Formula & Symmetry & System & Theory & Remark & Result \\
\hline
hexagonal TaN & P$\bar{6}$2m, #189 & interstitial bromine diffusion, Br substitutional on a N site by kick-out in the ground state, highest saddle of [001] migration, Br coordinated by 5 Ta + 6 N, host N atoms off their lattice sites & r2SCAN & - & partial charge on bromine from Bader analysis -0.81 e; Br Bader volume 16.4 Å³ \\
bare Si(100) in the p(2×2) buckled-dimer reconstruction & - & Si atom (bonded to 2 H and 2 N, and to Si of the surface) of intact adsorbed SiH2(NEt2)2, areal coverage of 0.42 per square nanometer & r2SCAN+rVV10 & partly dissociated, with a bond stretched by over 18%; at best metastable, as a reacted form is lower & shortest Si–H bond length 1.48 Å; largest bond length d(Si–H) 1.50 Å; shortest Si–N bond length 2.08 Å; largest bond length d(Si–N) 2.15 Å; Si–Si bond distance to the substrate surface 2.38 Å; height along the surface normal, measured from the adsorbate-free slab's topmost heavy atom 1.6 Å \\
hydroxylated α-Al2O3(0001), with 15.3 bridging OH per nm² & - & reaction O-H* + NbF5 → O-NbF4* + HF (first ligand exchange), 1.37 nm² cell & r2SCAN+rVV10 & - & saddle-point distance R(H···F) of the bond formed in the reaction 1.11 Å; saddle-point distance R(Nb···O) of the bond formed in the reaction 2.13 Å; TS bond length of the scissile O-H bond 1.23 Å; TS bond length of the scissile Nb-F bond 2.31 Å \\
orthorhombic IrSi & Pnma, #62 & yttrium diffusion via vacancies, substitutional on the Ir site, paired with an Ir vacancy, b < a < c setting & PBEsol on r2SCAN geometries & not checked against measurements; the whole cell distorts, so it may depend on the cell's size; an upper bound; activation energies built on it missed their lab check & energy barrier for migration parallel to [010] 2.49 eV; upper-bound migration barrier for diffusion in the (001) plane 3.39 eV; upper bound on the migration barrier for three-dimensional diffusion 3.39 eV \\
P on Si's site with added H near the interface of nitrided SiO2 on the polar faces of 4H-SiC & - & 5.8 Å into the 4H-SiC from interface 1, the Si face, (0001), of 4H-SiC against nitrided SiO2 & HSE06 & one site in one model; the passivant doesn't stay bonded at the defect; not checked against measurements & binding energy with respect to free atomic hydrogen (positive when bound) for E$_{F}$ at the valence band edge of 4H-SiC 1.29 eV \\
(0001) surface of β-Si$_{3}$N$_{4}$ terminated by NH$_{2}$ (6.0 nm⁻²) and NH (6.0 nm⁻²) & - & etch step (*N)2GeF2 + HF(g) + H2O(g) → (*N)GeF3···*NH + H2O(g) (HF adding across the Ge-N back bond, with H2O as the proton's relay; once the site has reacted with 1 HF; Ge in place of the reacting Si atom; the site also has a dative bond to *NH2), supercell cross-section 1.50 nm² & r2SCAN+rVV10 & - & barrier ZPE correction (referenced to the adsorbed initial state) -0.10 eV; E$_{coads}$(with ZPE) − E$_{coads}$(without ZPE) for both molecules before reaction 0.15 eV \\
cubic Ru & Fm$\bar{3}$m, #225 & one-dimensional strain normal to (111), laterally clamped & r2SCAN & not checked against measurements; run without spin, though a magnetic state lies lower at the highest stress; in r2SCAN an instability sets in before the peak & uniaxial-strain ideal strength σ$_{ideal}$ at the first Cauchy stress maximum 54.3 GPa; engineering tensile strain at peak stress 18 %; ideal-strength-to-longitudinal-modulus ratio (σ$_{ideal}$/M) 0.081 \\
Si DB (N_3 back-bonds) with added H, Si$_{3}$N$_{4}$ on polar Al$_{0.25}$Ga$_{0.75}$N, near-interface & - & 5.1 Å from the N-face Al$_{0.25}$Ga$_{0.75}$N (000$\bar{1}$) interface (interface 2) into the amorphous Si$_{3}$N$_{4}$ & r2SCAN & one site in one model; a lower structure may be missing; not checked against measurements & defect passivation energy with a reservoir of H$_{2}$ molecules and a mid-gap Fermi level in Al$_{0.25}$Ga$_{0.75}$N (negative for an exothermic reaction) -1.69 eV \\